Relaxed structures from a DFT study of a regular Ga-O bond near the interface of amorphous SiO2 on β-Ga2O3(-201)

They can include metastable forms and reference structures, such as a clean host or a free molecule. Learned potentials proposed many of the starting structures, and made any amorphous part.

A reaction's end (Ga60H3NO156Si33), relaxed in r2SCAN:
253
Lattice="10.5862 0 0 0.3246 10.5813 0 0 0 27.0751" pbc="T T T"
Ga 4.099 6.834 0.289
Ga 7.997 0.582 0.378
Ga 10.258 2.883 0.626
Ga 1.764 4.748 0.673
O 9.784 1.099 0.838
O 3.517 5.154 0.807
O 5.826 7.163 0.885
O 8.049 9.381 0.879
O 1.42 3.016 1.109
O 8.98 6.554 1.06
O 2.062 0.321 1.226
Ga 6.378 8.826 1.318
O 10.777 8.875 1.26
O 6.931 1.628 1.397
O 6.289 4.461 1.432
O 3.03 7.99 1.363
O 4.108 2.359 1.454
O 9.058 3.863 1.538
O 5.132 10.092 1.517
O 0.83 5.968 1.66
Ga 4.555 4.07 2.189
Ga 9.039 8.426 2.247
Ga 0.155 0.059 2.273
Ga 5.309 1.195 2.328
Ga 7.437 3.227 2.284
Ga 6.579 6.088 2.308
Ga 2.471 2.075 2.394
Ga 1.478 7.528 2.418
Ga 3.528 9.586 2.415
Ga 9.69 5.446 2.531
O 7.206 7.973 2.96
O 9.525 10.027 3.239
O 0.794 1.5 3.307
O 1.715 9.289 3.319
O 3.491 0.722 3.446
O 5.775 2.854 3.43
O 2.98 3.661 3.376
O 7.947 5.287 3.425
O 5.075 5.654 3.363
O 10.05 7.262 3.403
O 6.362 0.07 3.613
O 8.533 2.255 3.615
O 0.133 4.353 3.699
O 4.544 8.507 3.659
O 2.321 6.509 3.767
Ga 8.031 0.582 4.133
Ga 10.225 2.659 4.174
Ga 1.842 4.793 4.214
Ga 6.203 9.013 4.245
Ga 4.047 6.844 4.251
Ga 5.575 3.059 5.236
Ga 1.544 9.38 5.211
Ga 3.409 0.898 5.289
Ga 7.756 5.201 5.269
Ga 9.926 7.287 5.268
O 5.088 1.383 5.849
O 7.27 3.522 5.823
O 1.017 7.735 5.839
O 3.215 9.801 5.834
O 9.452 5.612 5.858
O 7.885 0.687 6.005
O 2.246 2.107 6.043
O 10.085 2.774 6.037
O 4.414 4.231 6.042
O 6.558 6.397 5.976
O 8.708 8.48 5.951
O 0.371 10.579 5.97
O 1.654 4.879 6.071
O 3.831 7.001 6.089
O 6.006 9.138 6.063
Ga 0.693 1.516 7.04
Ga 8.292 2.423 7.017
Ga 9.383 9.999 6.988
Ga 6.089 0.326 7.081
Ga 2.875 3.633 7.081
Ga 10.494 4.509 7.078
Ga 5.033 5.767 7.073
Ga 2.062 6.633 7.062
Ga 7.182 7.892 7.076
Ga 4.221 8.763 7.117
O 9.495 1.167 8.02
O 7.619 9.656 8.031
O 6.775 1.838 8.128
O 1.087 3.263 8.119
O 8.942 3.902 8.119
O 3.238 5.368 8.076
O 0.518 6.047 8.108
O 5.437 7.511 8.073
O 2.663 8.162 8.096
O 4.851 10.323 8.091
O 6.094 4.679 8.244
O 8.246 6.777 8.233
O 10.389 8.926 8.236
O 1.685 0.447 8.295
O 3.901 2.574 8.338
Ga 7.768 5.11 8.846
Ga 9.92 7.248 8.812
Ga 3.365 0.905 8.941
Ga 5.586 3.031 8.895
Ga 1.496 9.354 8.852
Ga 9.332 1.297 9.837
Ga 3.066 5.479 9.925
Ga 7.394 9.811 9.885
Ga 0.937 3.361 9.991
Ga 5.273 7.604 9.963
O 7.007 8.076 10.319
O 4.771 5.885 10.357
O 9.106 10.235 10.424
O 0.38 1.716 10.564
O 2.605 3.824 10.582
O 4.157 8.858 10.642
O 7.646 5.171 10.703
O 9.789 7.291 10.672
O 1.284 9.383 10.689
O 5.93 0.345 10.751
O 3.105 1.084 10.754
O 5.588 3.214 10.75
O 10.366 4.564 10.827
O 2 6.731 10.752
O 8.33 2.335 11.087
Ga 7.92 7.014 11.588
Ga 10.166 9.108 11.607
Ga 5.685 4.884 11.725
Ga 0.462 6.144 11.662
Ga 2.692 8.307 11.731
Ga 8.783 4.112 11.845
Ga 1.46 0.611 11.866
Ga 6.366 1.868 11.883
Ga 4.639 10.387 11.901
Ga 3.488 2.734 11.985
O 6.243 6.517 12.365
O 8.581 8.57 12.514
O 10.351 0.104 12.643
Ga 9.157 1.434 12.694
O 4.724 1.531 12.732
O 2.924 9.939 12.674
O 4.167 4.353 12.794
O 0.639 7.819 12.829
O 1.887 2.239 12.906
O 8.946 5.817 12.866
O 1.377 5.111 12.988
O 3.65 7.212 12.988
O 7.48 0.887 13.094
O 6.908 3.63 13.12
O 5.698 9.273 13.08
O 9.681 3.086 13.246
Ga 7.429 9.712 13.326
Ga 3.062 5.62 13.529
Ga 0.821 3.49 13.72
Ga 5.412 7.54 13.728
Si 8.433 6.191 14.422
Si 0.463 7.828 14.459
O 7.086 7.001 14.62
Si 6.998 3.682 14.78
O 9.662 7.136 14.983
O 0.733 9.327 14.994
O 1.586 6.824 15.051
O 8.161 4.761 15.158
N 7.703 9.357 15.162
H 7.456 8.348 15.264
O 0.795 4.133 15.444
O 4.645 7.576 15.405
O 7.469 2.288 15.477
O 5.543 4.016 15.485
H 8.652 9.506 15.466
O 3.169 5.177 15.642
H 7.086 9.9 15.745
O 9.321 0.447 15.827
Si 1.514 5.468 15.951
Si 0.553 10.436 16.161
O 1.248 1.118 16.335
Si 4.226 4.133 16.406
Si 8.121 1.296 16.547
O 3.287 2.82 16.502
Si 4.718 8.192 16.836
O 3.804 9.54 17.026
O 6.899 0.448 17.237
O 6.246 8.622 17.283
Si 2.135 2.057 17.354
O 0.936 5.919 17.374
O 0.606 9.55 17.497
O 8.949 1.934 17.749
O 4.551 4.654 17.914
O 4.163 7.204 18.02
O 8.007 4.247 18.249
Si 6.673 9.848 18.242
O 1.237 3.014 18.321
O 2.983 1.181 18.401
Si 3.751 10.231 18.497
O 9.156 6.491 18.722
Si 4.866 5.993 18.811
O 6.462 6.29 18.829
Si 10.777 6.299 18.767
Si 8.425 2.856 18.942
Si 0.995 9.229 19.026
Si 7.87 5.591 19.138
O 5.294 10.207 19.052
O 7.903 9.457 19.216
O 0.792 7.668 19.328
O 2.549 9.533 19.344
O 7.089 2.244 19.63
Si 0.62 3.503 19.753
O 0.563 5.114 19.779
O 9.691 2.953 19.937
O 10.499 10.108 19.863
O 4.317 5.918 20.333
Si 8.984 9.802 20.377
O 7.861 5.102 20.68
Si 6.99 1.619 21.132
O 1.438 3.085 21.06
O 8.136 0.498 21.191
O 5.547 0.949 21.384
O 9.127 8.557 21.395
O 3.377 10.351 21.776
Si 4.399 5.636 21.946
O 7.389 2.816 22.13
Si 7.309 4.433 22.055
Si 4.177 0.893 22.237
O 3.577 2.37 22.213
O 5.734 4.757 22.209
Si 2.351 3.391 22.355
O 3.027 4.859 22.353
O 0.94 8.823 22.558
Si 9.885 8.684 22.827
Si 2.207 9.83 22.842
O 4.539 6.939 22.905
O 8.305 4.991 23.186
O 1.2 0.631 23.298
O 9.347 10.056 23.515
O 1.48 3.141 23.727
O 9.384 7.391 23.662
O 4.561 0.599 23.777
O 3.096 9.24 24.049
Si 8.296 6.274 24.165
O 6.758 6.701 24.242
Si 0.955 1.759 24.407
Si 5.243 7.232 24.372
O 5.562 8.812 24.646
Si 4.434 9.936 24.684
O 9.969 1.636 24.796
Si 9.032 0.278 24.916
O 8.703 5.819 25.641
O 4.296 6.715 25.558
O 7.697 0.753 25.657
O 1.731 1.442 25.808
O 9.922 9.702 25.924
O 4.104 10.46 26.176
O 0.249 7.227 26.3
O 1.802 9.392 26.311
Si 2.271 0.171 26.675
O 10.716 4.627 26.687
Si 0.382 8.778 26.687
Si 9.806 6.041 26.777

A reaction's end (Ga60H3NO156Si33), relaxed in r2SCAN:
253
Lattice="10.5862 0 0 0.3246 10.5813 0 0 0 27.0751" pbc="T T T"
Ga 4.098 6.868 0.31
Ga 7.995 0.631 0.362
Ga 10.269 2.926 0.648
Ga 1.765 4.795 0.697
O 9.784 1.145 0.827
O 3.515 5.199 0.854
O 5.826 7.22 0.885
O 8.048 9.435 0.886
O 1.433 3.058 1.12
O 8.964 6.581 1.06
O 2.064 0.351 1.208
Ga 6.374 8.885 1.317
O 10.768 8.909 1.261
O 6.941 1.688 1.388
O 6.298 4.522 1.438
O 3.032 8.037 1.372
O 4.115 2.421 1.465
O 5.13 10.156 1.504
O 9.073 3.91 1.562
O 0.827 6.022 1.67
Ga 4.566 4.128 2.21
Ga 0.158 0.114 2.272
Ga 5.318 1.255 2.323
Ga 7.443 3.283 2.289
Ga 6.591 6.148 2.31
Ga 9.034 8.492 2.259
Ga 2.48 2.135 2.407
Ga 1.476 7.585 2.427
Ga 3.525 9.647 2.409
Ga 9.694 5.505 2.546
O 7.204 8.036 2.963
O 9.526 10.091 3.246
O 0.79 1.561 3.309
O 1.708 9.354 3.316
O 3.487 0.784 3.442
O 5.785 2.922 3.434
O 2.987 3.714 3.407
O 7.954 5.357 3.437
O 5.087 5.72 3.374
O 10.045 7.326 3.408
O 6.367 0.137 3.607
O 8.536 2.32 3.631
O 0.143 4.415 3.719
O 4.545 8.575 3.654
O 2.325 6.569 3.775
Ga 8.033 0.647 4.146
Ga 10.226 2.724 4.192
Ga 1.85 4.857 4.238
Ga 6.202 9.083 4.245
Ga 4.051 6.912 4.254
Ga 5.578 3.153 5.24
Ga 1.534 9.474 5.21
Ga 3.406 0.992 5.286
Ga 7.762 5.291 5.28
Ga 9.923 7.374 5.275
O 5.088 1.475 5.834
O 7.269 3.619 5.835
O 1.014 7.825 5.832
O 3.208 9.895 5.817
O 9.458 5.699 5.869
O 0.038 0.095 5.978
O 7.882 0.778 6.018
O 6.567 6.485 5.995
O 8.712 8.571 5.962
O 2.247 2.203 6.057
O 10.078 2.872 6.061
O 4.423 4.331 6.051
O 1.662 4.978 6.099
O 3.84 7.09 6.089
O 6.015 9.225 6.058
Ga 0.684 1.617 7.048
Ga 8.285 2.535 7.043
Ga 9.377 10.095 7.002
Ga 6.096 0.432 7.077
Ga 2.884 3.738 7.092
Ga 10.482 4.619 7.116
Ga 5.043 5.863 7.086
Ga 2.057 6.731 7.07
Ga 7.186 7.989 7.087
Ga 4.218 8.856 7.095
O 9.485 1.27 8.047
O 7.618 9.757 8.046
O 4.843 10.433 8.035
O 6.763 1.966 8.114
O 1.091 3.373 8.136
O 3.271 5.486 8.101
O 0.508 6.163 8.13
O 5.442 7.62 8.075
O 2.64 8.271 8.055
O 8.922 4.019 8.158
O 8.249 6.868 8.247
O 1.668 0.549 8.297
O 3.911 2.688 8.337
O 6.073 4.798 8.318
O 10.377 9.034 8.26
Ga 9.905 7.363 8.85
Ga 3.365 1.008 8.886
Ga 7.749 5.23 8.913
Ga 1.496 9.45 8.855
Ga 5.585 3.127 8.95
Ga 9.336 1.403 9.864
Ga 3.148 5.618 9.945
Ga 7.397 9.93 9.905
Ga 0.965 3.487 10.003
Ga 5.279 7.807 9.95
O 7.051 8.158 10.307
O 4.03 9.053 10.386
O 4.808 6.117 10.513
O 9.097 10.352 10.493
O 5.933 0.615 10.554
O 0.381 1.848 10.588
O 2.634 3.973 10.591
O 3.111 1.248 10.694
O 2.016 6.859 10.705
O 9.766 7.425 10.724
O 1.242 9.498 10.696
O 5.545 3.397 10.813
O 10.349 4.686 10.804
O 7.612 5.318 10.796
O 8.325 2.462 11.104
Ga 0.482 6.263 11.609
Ga 2.69 8.487 11.619
Ga 7.888 7.173 11.702
Ga 10.155 9.226 11.69
Ga 4.636 10.569 11.674
Ga 1.478 0.762 11.867
Ga 6.394 2.003 11.868
Ga 8.8 4.229 11.864
Ga 5.726 5.075 11.859
Ga 3.552 2.9 11.972
O 5.785 9.238 12.346
O 2.985 10.093 12.597
O 10.394 0.223 12.691
Ga 9.155 1.521 12.727
O 4.746 1.624 12.694
O 6.348 6.617 12.726
O 8.593 8.7 12.669
O 0.676 7.854 12.835
O 1.946 2.363 12.874
O 4.164 4.537 12.868
O 1.394 5.212 12.909
O 8.949 5.923 12.932
O 3.624 7.475 12.933
O 7.48 0.939 13.058
O 9.699 3.189 13.244
O 6.903 3.671 13.174
Ga 7.277 9.8 13.322
Ga 3.043 5.864 13.456
Ga 0.862 3.596 13.665
Ga 5.305 7.944 13.705
Si 8.595 6.247 14.514
Si 0.654 7.736 14.46
H 5.371 10.453 14.581
N 6.009 9.672 14.723
Si 6.992 3.672 14.832
O 7.547 7.453 14.853
O 1.863 6.725 14.976
O 0.909 9.218 15.011
O 9.984 6.906 15.074
O 8.03 4.89 15.208
O 4.809 7.157 15.338
O 0.855 4.142 15.404
O 7.566 2.268 15.467
O 5.554 3.877 15.591
O 9.23 0.177 15.693
H 6.32 9.701 15.675
H 7.328 7.594 15.79
O 3.214 5.066 16.004
Si 1.622 5.411 15.996
Si 0.491 10.299 16.131
O 1.156 1.008 16.299
Si 8.091 1.087 16.433
O 3.332 2.595 16.463
Si 4.245 3.933 16.538
Si 4.799 7.853 16.756
O 3.874 9.202 16.912
O 6.872 0.198 17.071
O 6.355 8.313 17.195
Si 2.151 1.855 17.294
O 0.916 5.965 17.318
O 0.541 9.441 17.492
O 8.918 1.657 17.685
O 4.242 6.911 17.962
O 4.62 4.327 18.084
Si 6.733 9.606 18.125
O 8.108 4.063 18.207
O 2.993 0.882 18.255
O 1.332 2.843 18.296
Si 3.782 9.941 18.366
Si 10.748 6.199 18.729
O 9.127 6.359 18.687
Si 8.466 2.638 18.865
Si 4.9 5.744 18.856
O 6.49 6.053 18.865
O 5.332 9.925 18.916
Si 0.984 9.093 19.004
Si 7.915 5.38 19.132
O 7.974 9.315 19.117
O 2.577 9.281 19.238
O 0.719 7.553 19.366
O 7.102 2.104 19.566
Si 0.646 3.345 19.689
O 0.534 4.952 19.662
O 9.747 2.715 19.845
O 10.536 10.001 19.878
Si 9 9.677 20.332
O 4.311 5.825 20.358
O 7.941 4.893 20.674
O 1.45 3.005 21.025
O 8.088 0.352 21.134
Si 6.953 1.485 21.065
O 5.488 0.836 21.267
O 9.113 8.449 21.373
O 3.318 10.247 21.734
Si 4.408 5.537 21.965
O 7.343 2.663 22.095
Si 7.319 4.285 22.05
Si 4.146 0.774 22.17
O 3.559 2.259 22.196
O 5.755 4.666 22.185
Si 2.348 3.296 22.333
O 3.041 4.753 22.365
O 0.899 8.737 22.577
Si 9.842 8.591 22.821
Si 2.175 9.736 22.838
O 4.53 6.836 22.928
O 8.275 4.859 23.21
O 1.197 0.544 23.308
O 9.282 9.956 23.511
O 9.341 7.285 23.637
O 4.586 0.464 23.691
O 1.449 3.067 23.685
O 3.089 9.148 24.028
Si 8.268 6.167 24.166
O 6.733 6.6 24.254
Si 0.914 1.699 24.379
Si 5.226 7.148 24.396
O 9.918 1.588 24.706
O 5.543 8.727 24.681
Si 4.421 9.861 24.658
Si 8.986 0.236 24.882
O 7.667 0.733 25.638
O 4.272 6.649 25.584
O 8.691 5.758 25.652
O 1.666 1.43 25.802
O 9.915 9.717 25.924
O 4.077 10.466 26.119
O 10.797 7.242 26.291
O 1.795 9.38 26.309
Si 2.253 0.171 26.658
O 10.724 4.652 26.707
Si 0.365 8.789 26.689
Si 9.784 6.049 26.783

A reaction's end (Ga60H3NO156Si33), relaxed in HSE06:
253
Lattice="10.5862 0 0 0.3246 10.5813 0 0 0 27.0751" pbc="T T T"
Ga 4.1 6.837 0.289
Ga 7.992 0.591 0.369
Ga 10.249 2.899 0.642
Ga 1.753 4.761 0.675
O 9.771 1.119 0.837
O 3.504 5.165 0.804
O 5.817 7.175 0.9
O 8.039 9.397 0.885
O 1.413 3.028 1.099
O 8.976 6.567 1.061
O 2.057 0.325 1.217
Ga 6.374 8.836 1.323
O 10.77 8.888 1.262
O 6.924 1.637 1.388
O 6.278 4.472 1.444
O 3.029 7.997 1.363
O 4.101 2.37 1.461
O 9.049 3.878 1.549
O 5.129 10.1 1.526
O 0.82 5.983 1.659
Ga 4.545 4.08 2.189
Ga 0.144 0.073 2.268
Ga 5.304 1.207 2.321
Ga 7.425 3.232 2.274
Ga 6.565 6.098 2.318
Ga 9.03 8.444 2.254
Ga 2.463 2.088 2.39
Ga 1.478 7.54 2.411
Ga 3.519 9.598 2.412
Ga 9.677 5.465 2.533
O 7.195 7.996 2.962
O 9.515 10.045 3.233
O 0.778 1.52 3.289
O 1.707 9.298 3.316
O 3.472 0.734 3.444
O 5.767 2.863 3.429
O 2.963 3.679 3.364
O 7.938 5.317 3.429
O 5.058 5.669 3.361
O 10.035 7.278 3.404
O 6.355 0.087 3.612
O 8.523 2.266 3.611
O 10.711 4.366 3.695
O 4.533 8.52 3.659
O 2.312 6.52 3.763
Ga 8.023 0.596 4.131
Ga 10.213 2.674 4.167
Ga 1.83 4.807 4.21
Ga 4.034 6.859 4.248
Ga 6.187 9.035 4.241
Ga 5.577 3.059 5.236
Ga 1.544 9.384 5.209
Ga 3.407 0.901 5.287
Ga 7.755 5.207 5.27
Ga 9.924 7.293 5.268
O 5.086 1.384 5.842
O 7.269 3.528 5.815
O 1.016 7.739 5.831
O 3.214 9.806 5.827
O 9.45 5.618 5.851
O 7.888 0.691 6.001
O 10.086 2.777 6.03
O 4.419 4.229 6.049
O 6.562 6.397 5.989
O 8.713 8.482 5.963
O 0.375 10.578 5.976
O 2.25 2.107 6.051
O 1.656 4.883 6.066
O 3.831 7.003 6.086
O 6.008 9.142 6.058
Ga 0.691 1.521 7.034
Ga 8.289 2.429 7.012
Ga 9.382 10.005 6.986
Ga 6.084 0.332 7.082
Ga 2.875 3.639 7.077
Ga 10.492 4.516 7.073
Ga 5.032 5.771 7.068
Ga 2.059 6.639 7.06
Ga 7.181 7.899 7.074
Ga 4.217 8.77 7.115
O 9.49 1.177 8.017
O 7.61 9.665 8.032
O 6.766 1.849 8.111
O 1.083 3.271 8.114
O 8.935 3.916 8.101
O 3.233 5.375 8.074
O 0.511 6.059 8.094
O 5.432 7.521 8.069
O 2.655 8.173 8.083
O 4.84 10.335 8.079
O 6.091 4.687 8.247
O 8.245 6.786 8.235
O 10.386 8.932 8.237
O 1.679 0.453 8.294
O 3.9 2.582 8.34
Ga 7.765 5.119 8.838
Ga 9.917 7.255 8.81
Ga 1.492 9.36 8.849
Ga 3.357 0.915 8.934
Ga 5.586 3.038 8.891
Ga 9.343 1.29 9.834
Ga 3.075 5.476 9.922
Ga 7.399 9.806 9.889
Ga 0.945 3.36 9.984
Ga 5.279 7.602 9.956
O 7.007 8.073 10.319
O 4.775 5.888 10.357
O 9.111 10.233 10.417
O 0.387 1.716 10.553
O 2.608 3.824 10.576
O 4.168 8.851 10.645
O 3.105 1.083 10.747
O 5.609 3.216 10.744
O 7.662 5.173 10.694
O 9.798 7.289 10.67
O 1.287 9.372 10.685
O 5.94 0.339 10.759
O 10.383 4.566 10.825
O 2.015 6.726 10.76
O 8.347 2.335 11.08
Ga 7.918 7.009 11.591
Ga 10.169 9.106 11.605
Ga 5.682 4.878 11.724
Ga 0.472 6.149 11.656
Ga 2.705 8.305 11.728
Ga 8.8 4.114 11.823
Ga 1.463 0.611 11.861
Ga 6.361 1.868 11.888
Ga 4.643 10.386 11.896
Ga 3.479 2.731 11.985
O 6.246 6.503 12.37
O 8.577 8.573 12.5
O 10.35 0.111 12.625
Ga 9.154 1.439 12.68
O 4.717 1.53 12.718
O 2.927 9.94 12.66
O 4.159 4.352 12.781
O 0.632 7.814 12.833
O 1.881 2.242 12.899
O 8.936 5.809 12.861
O 1.378 5.114 12.989
O 3.651 7.211 12.998
O 7.485 0.882 13.081
O 6.891 3.607 13.127
O 5.7 9.271 13.079
O 9.683 3.088 13.229
Ga 7.429 9.71 13.325
Ga 3.062 5.618 13.523
Ga 0.816 3.493 13.712
Ga 5.416 7.541 13.728
Si 8.426 6.184 14.413
Si 0.457 7.814 14.46
O 7.099 7.02 14.607
Si 6.987 3.666 14.779
O 9.664 7.112 14.978
O 0.712 9.315 14.997
O 8.135 4.76 15.149
O 1.583 6.818 15.055
N 7.716 9.366 15.16
H 7.489 8.356 15.261
O 0.798 4.129 15.434
O 4.664 7.562 15.413
O 7.476 2.281 15.483
O 5.534 3.99 15.49
H 8.662 9.54 15.457
O 3.166 5.166 15.642
H 7.092 9.891 15.749
O 9.323 0.439 15.857
Si 1.513 5.46 15.947
Si 0.554 10.422 16.17
O 1.253 1.1 16.341
Si 4.222 4.126 16.412
O 3.281 2.818 16.515
Si 8.119 1.292 16.56
Si 4.735 8.178 16.841
O 3.816 9.519 17.03
O 6.897 0.441 17.243
O 6.26 8.617 17.283
Si 2.139 2.037 17.36
O 0.934 5.902 17.37
O 0.623 9.532 17.497
O 8.936 1.933 17.763
O 4.56 4.652 17.912
O 4.188 7.196 18.03
Si 6.675 9.841 18.246
O 1.241 2.981 18.333
O 8.008 4.24 18.269
O 2.996 1.159 18.392
Si 3.757 10.21 18.496
O 9.168 6.471 18.741
Si 4.88 5.981 18.819
Si 0.202 6.282 18.766
O 6.473 6.277 18.853
Si 8.425 2.852 18.96
Si 1.001 9.211 19.025
O 5.297 10.19 19.054
Si 7.88 5.579 19.16
O 7.901 9.455 19.223
O 0.805 7.65 19.32
O 2.551 9.524 19.344
O 7.094 2.242 19.653
Si 0.627 3.488 19.756
O 0.583 5.097 19.771
O 9.698 2.947 19.942
O 10.497 10.083 19.854
O 4.327 5.9 20.338
Si 8.986 9.792 20.38
O 7.873 5.086 20.698
Si 6.998 1.607 21.149
O 1.441 3.078 21.064
O 8.146 0.49 21.194
O 5.559 0.932 21.402
O 9.13 8.552 21.399
O 3.388 10.331 21.781
Si 4.409 5.62 21.948
O 7.392 2.803 22.148
Si 7.315 4.418 22.07
Si 4.182 0.878 22.24
O 3.579 2.353 22.198
O 5.742 4.745 22.213
Si 2.361 3.377 22.353
O 3.04 4.841 22.354
O 0.943 8.816 22.558
Si 9.891 8.672 22.827
Si 2.211 9.819 22.84
O 4.544 6.92 22.907
O 8.303 4.977 23.203
O 1.21 0.624 23.284
O 9.351 10.036 23.523
O 1.492 3.127 23.724
O 9.393 7.374 23.651
O 4.55 0.596 23.784
O 3.09 9.232 24.051
Si 8.301 6.271 24.167
O 6.769 6.711 24.233
Si 0.961 1.746 24.395
Si 5.25 7.227 24.367
O 5.557 8.809 24.632
Si 4.427 9.928 24.682
O 9.977 1.625 24.775
Si 9.035 0.276 24.911
O 7.705 0.762 25.646
O 8.7 5.831 25.647
O 4.316 6.714 25.561
O 1.733 1.429 25.794
O 9.918 9.716 25.936
O 4.099 10.445 26.175
O 0.238 7.239 26.304
O 1.794 9.389 26.312
Si 2.267 0.165 26.671
O 10.704 4.64 26.697
Si 0.373 8.786 26.693
Si 9.8 6.052 26.785
